DFT results

amorphous HfO2 surface with an OH density of 6.7 nm⁻², reaction [C4H10N]* + Hf(NMe2)4 → NMe2* + [C4H10N]Hf(NMe2)3 (Hf(NMe2)4 = tetrakis(dimethylamido)hafnium) at a full inhibitor layer of butylamine (bound by BuNH2 + OH* → C4H10N* + H2O; 4.2 per nm²), less one molecule per cell,, lateral cell area 1.19 nm², under 10 Pa of gas | transition-state theory on rev-vdW-DF2//r2SCAN+rVV10 (remark: not checked against measurements; from a constrained structure, not a true saddle; one patch of a glass that a learned potential made; the constraint may raise the top; the products lie above the transition state; with estimated vibrations) | lg(k/s⁻¹) for the reaction starting from the adsorbed state, 250 °C -3.0
amorphous TiO2 surface with an OH density of 4.1 nm⁻², reaction MoCp2H2 → MoH(C5H5)2* + H* (MoCp2H2 = bis(cyclopentadienyl)dihydridomolybdenum), lateral cell area 1.46 nm², under 10 Pa of gas | transition-state theory on HSE06-D3(BJ)//r2SCAN+rVV10 (remark: r2SCAN+rVV10 missed its lab check on sticking probabilities; one patch of a glass that a learned potential made; with estimated vibrations) | lg(k/s⁻¹) for the reaction starting from the adsorbed state, 250 °C -4.7
clean Co(0001) surface, reaction [C5H7O2]* + Hf(NMe2)4 → NMe2* + [C5H7O2]Hf(NMe2)3* (Hf(NMe2)4 = tetrakis(dimethylamido)hafnium) at a full inhibitor layer of acetylacetone (enol) (bound by Hacac → C5H7O2* + ½ H2; 2.7 per nm²), less one molecule per cell,, lateral cell area 1.47 nm², under 10 Pa of gas | transition-state theory on rev-vdW-DF2//r2SCAN+rVV10 (remark: not checked against measurements; from a constrained structure, not a true saddle; with estimated vibrations) | lg(k/s⁻¹) for the reaction starting from the adsorbed state, 250 °C 8.8
amorphous SiO2 surface with an OH density of 4.1 nm⁻², reaction [C2H3O2]* + Hf(NO3)4 → NO3* + [C2H3O2]Hf(NO3)3 at a full inhibitor layer of acetic acid (bound by AcOH + OH* → C2H3O2* + H2O; 3.4 per nm²), less one molecule per cell,, lateral cell area 1.45 nm², under 10 Pa of gas | transition-state theory on ωB97M-V//r2SCAN+rVV10 (remark: not checked against measurements; one patch of a glass that a learned potential made; the slab has a lower form; with estimated vibrations) | lg(k/s⁻¹) for the reaction starting from the adsorbed state, 250 °C -6.5
amorphous Al2O3 with 7.2 OH per nm², reaction Mo(MeCp)(CO)2(NO) → Mo(MeCp)(CO)(NO)* + CO (Mo(MeCp)(CO)2(NO) = dicarbonyl(methylcyclopentadienyl)(nitrosyl)molybdenum) at a full inhibitor layer of (dimethylamino)trimethylsilane (bound by SiMe3(NMe2) + H* → SiC3H9* + C2H7N; 2.7 per nm²), 1.11 nm² cell, gas at 10 Pa | transition-state theory on rev-vdW-DF2//r2SCAN+rVV10 (remark: not checked against measurements; an unconfirmed saddle; one patch of a glass that a learned potential made; the slab has a lower form; with estimated vibrations) | lg(k/s⁻¹) for the reaction starting from the adsorbed state, 250 °C -16.3
bare Cu(111), reaction [C6H6N]* + Hf(OtBu)4 → OtBu* + [C6H6N]Hf(OtBu)3 (Hf(OtBu)4 = tetrakis(tert-butoxo)hafnium) at a full inhibitor layer of aniline (bound by aniline → C6H6N* + ½ H2; 5.4 per nm²), less one molecule per cell,, 1.48 nm² cell, gas at 10 Pa | transition-state theory on optB88-vdW//r2SCAN+rVV10 (remark: not checked against measurements; a higher saddle may lie on the way; a surface atom is drawn up, over an unknown barrier; an inhibitor lifts off the surface, over an unknown barrier; an unconfirmed saddle; with estimated vibrations) | lg(k/s⁻¹) for the reaction starting from the adsorbed state, 250 °C -10.7
hydroxylated monoclinic ZrO2(-111), with 4.5 bridging OH per nm², reaction O-[C5H13O2Si]* + MoO2Cl2 → O-MoO2Cl* + [C5H13O2Si]Cl* at a full inhibitor layer of trimethoxy(propyl)silane (bound by Si(nPr)(OMe)3 + H* → SiC5H13O2* + CH4O; 2.3 per nm²), less one molecule per cell,, 1.33 nm² cell, gas at 10 Pa | transition-state theory on HSE06-D3(BJ)//r2SCAN+rVV10 (remark: not checked against measurements; with estimated vibrations) | lg(k/s⁻¹) for the reaction starting from the adsorbed state, 400 °C -4.2
clean Mo(110) surface, reaction [C6H17N2Si]* + Ru(tmm)(CO)3 → [C6H17N2Si]Ru(tmm)(CO)2* + CO (Ru(tmm)(CO)3 = tricarbonyl(trimethylenemethane)ruthenium) at a full inhibitor layer of bis(dimethylamino)dimethylsilane (bound by SiMe2(NMe2)2 → SiC6H17N2* + ½ H2; 2.0 per nm²), lateral cell area 1.54 nm², under 10 Pa of gas | transition-state theory on rev-vdW-DF2//r2SCAN+rVV10 (remark: not checked against measurements; an upper limit; from a constrained structure, not a true saddle; the true top may be higher; with estimated vibrations) | lg(k/s⁻¹) for the reaction starting from the adsorbed state, 250 °C -5.8
Cu2O(100) model of the Cu native oxide, with 5.6 bridging OH sites per nm², reaction RuCpEt(CO)2 → C9H9O2Ru* + H* (by C-H scission; RuCpEt(CO)2 = dicarbonyl(cyclopentadienyl)(ethyl)ruthenium), lateral cell area 1.43 nm², under 10 Pa of gas | transition-state theory on HSE06-D3(BJ)//r2SCAN+rVV10 (remark: r2SCAN+rVV10 missed its lab check on sticking probabilities; with estimated vibrations) | lg(k/s⁻¹) for the reaction starting from the adsorbed state, 250 °C 0.1
clean W(110) surface, reaction Hf(NMe2)4 → C8H23HfN4* + H* (by C-H scission; Hf(NMe2)4 = tetrakis(dimethylamido)hafnium) at a full inhibitor layer of CF3COOH (bound by CF3COOH → C2OF3* + O* + ½ H2; 3.4 per nm²), lateral cell area 1.48 nm², under 10 Pa of gas | transition-state theory on optB88-vdW//r2SCAN+rVV10 (remark: not checked against measurements; from a constrained structure, not a true saddle; the adsorbed precursor is ionized, so this holds only at about one per cell; with estimated vibrations) | lg(k/s⁻¹) for the reaction starting from the adsorbed state, 250 °C 12.8
clean Ru(0001) surface, reaction Hf(MeCp)2Me(OMe) → C14H19HfO* + H* (by C-H scission; Hf(MeCp)2Me(OMe) = methoxo(methyl)bis(methylcyclopentadienyl)hafnium) at a full inhibitor layer of butylphosphonic acid (bound by BuPO3H2 → PC4H10O3* + ½ H2; 5.7 per nm²), lateral cell area 1.57 nm², under 10 Pa of gas | transition-state theory on optB88-vdW//r2SCAN+rVV10 (remark: not checked against measurements; a surface atom is drawn up, over an unknown barrier; from a constrained structure, not a true saddle; the reference layer relaxed to a lower form; with estimated vibrations) | lg(k/s⁻¹) for the reaction starting from the adsorbed state, 250 °C -62.2
amorphous Si3N4 surface with 4.3 NH2 nm⁻² and 4.3 NH nm⁻², reaction [C5H7O2]* + RuCp2 → C5H5* + [C5H7O2]Ru(C5H5) (RuCp2 = bis(cyclopentadienyl)ruthenium) at a full inhibitor layer of acetylacetone (enol) (bound by Hacac + NH2* → C5H7O2* + NH3; 3.4 per nm²), lateral cell area 1.16 nm², under 10 Pa of gas | transition-state theory on ωB97M-V//r2SCAN+rVV10 (remark: not checked against measurements; from a constrained structure, not a true saddle; its edge-sharing tetrahedra may be unusually reactive; one patch of a glass that a learned potential made; the slab has a lower form; with estimated vibrations) | lg(k/s⁻¹) for the reaction starting from the adsorbed state, 250 °C -58.8
2×1-reconstructed Si(100) with both atoms of each dimer terminated by one H apiece, reaction Si-H* + HfCp2Me2 → Si-Me* + HfH(C5H5)2Me (HfCp2Me2 = bis(cyclopentadienyl)dimethylhafnium), lateral cell area 1.18 nm², under 10 Pa of gas | transition-state theory on optB88-vdW//r2SCAN+rVV10 (remark: r2SCAN+rVV10 missed its lab check on sticking probabilities; with estimated vibrations) | lg(k/s⁻¹) for the reaction starting from the adsorbed state, 250 °C -0.3
amorphous MoO3 with 4.1 OH per nm² (a model of molybdenum's native oxide), reaction O-H* + Ru(tmm)(CO)3 → O-Ru(CO)3(tmm·H)* (Ru(tmm)(CO)3 = tricarbonyl(trimethylenemethane)ruthenium) at a full inhibitor layer of 3-hexyne (bound by hexyne + H* → C6H11*; 2.7 per nm²), 1.46 nm² cell, gas at 10 Pa | transition-state theory on optB88-vdW//r2SCAN+rVV10 (remark: not checked against measurements; a structure isn't fully relaxed; from a constrained structure, not a true saddle; one patch of a glass that a learned potential made; with estimated vibrations) | lg(k/s⁻¹) for the reaction starting from the adsorbed state, 250 °C -6.0
amorphous Ta2O5 surface with an OH density of 4.7 nm⁻², reaction HfCp2Cl2 → Hf(C5H5)2Cl* + Cl* (HfCp2Cl2 = dichlorobis(cyclopentadienyl)hafnium), lateral cell area 1.27 nm², under 10 Pa of gas | transition-state theory on ωB97M-V//r2SCAN+rVV10 (remark: r2SCAN+rVV10 missed its lab check on sticking probabilities; one patch of a glass that a learned potential made; the slab has a lower form) | lg(k/s⁻¹) for the reaction starting from the adsorbed state, 250 °C 6.8